Calculations on the gas-phase protolysis Ti(CH3)2Cp2 + CH3OH → Ti(CH3O)(CH3)2Cp + CpH with ωB97X-D3(BJ) yield an activation entropy at 298 K and 1 bar (from separated reactants, singlet path) of -159.8 J/(mol K) and a zero-point contribution to the activation enthalpy (from separated reactants, singlet path) of -13.0 kJ/mol.

Calculations on the homogeneous gas reaction in which RhH(CO)₃ oxidatively adds HBr to afford RhH₂Br(CO)₃ with ωB97X-D3(BJ) yield an activation entropy at 298 K and 1 bar (from separated reactants, singlet path) of -141.7 J/(mol K) and a zero-point contribution to the activation enthalpy (from separated reactants, singlet path) of 3.0 kJ/mol.

With ωB97X-D3(BJ) (ωB97X-V for some structures), we obtain for the gas-phase addition of Si₂H₆ to MoOCl₃ to form Mo(SiH₃O)(SiH₃)Cl₃ an activation entropy at 298 K and 1 bar (from separated reactants, doublet path) of -188.2 J/(mol K) and a zero-point contribution to the activation enthalpy (from separated reactants, doublet path) of 7.8 kJ/mol.

Calculations on the protonolysis reaction Ti(CH₃)Cl₃(g) + HI(g) → Ti(CH₃)Cl₂I(g) + HCl(g) with ωB97X-D3(BJ) yield an activation entropy at 298 K and 1 bar (from separated reactants, singlet path) of -136.6 J/(mol K) and a zero-point contribution to the activation enthalpy (from separated reactants, singlet path) of -1.0 kJ/mol.

With ωB97X-D3(BJ), we obtain for the gas-phase protolysis BHBr2 + H2 → BH2Br + HBr an activation entropy at 298 K and 1 bar (from separated reactants, singlet path) of -109.7 J/(mol K) and a zero-point contribution to the activation enthalpy (from separated reactants, singlet path) of 13.0 kJ/mol.

With ωB97X-D3(BJ), we obtain for the gas-phase protolytic release of MeCpH from (MeCp)Rh(chd) by CH₃SH, leaving Rh(CH₃S)(chd) (MeCpH: 1-methylcyclopentadiene, chd: 1,3-cyclohexadiene) an activation entropy at 298 K and 1 bar (from separated reactants, singlet path) of -171.1 J/(mol K) and a zero-point contribution to the activation enthalpy (from separated reactants, singlet path) of -5.5 kJ/mol.

With ωB97X-D3(BJ), we obtain for the gas-phase insertion SiH(N(CH3)2)3 + SiF2 → CH3N(CH3)Si(N(CH3)2)(SiHF2)N(CH3)CH3 an activation entropy at 298 K and 1 bar (from separated reactants, singlet path) of -172.5 J/(mol K) and a zero-point contribution to the activation enthalpy (from separated reactants, singlet path) of 4.4 kJ/mol.

With ωB97X-D3(BJ), we obtain for the abstraction reaction InCl₃ + GeH₃ → InCl₂ + GeH₃Cl in the gas phase an activation entropy at 298 K and 1 bar (from separated reactants, doublet path) of -136.8 J/(mol K) and a zero-point contribution to the activation enthalpy (from separated reactants, doublet path) of 7.3 kJ/mol.

Calculations on the gas-phase protolysis Co(Me-amd)2 + N2H4 → Co(Me-amd)(NH2NH) + HMe-amd (HMe-amd: N,N'-dimethylacetamidine, Me-amd: N,N'-dimethylacetamidinate) with ωB97X-D3(BJ) yield an activation entropy at 298 K and 1 bar (from separated reactants, quartet path) of -162.6 J/(mol K) and a zero-point contribution to the activation enthalpy (from separated reactants, quartet path) of -4.3 kJ/mol.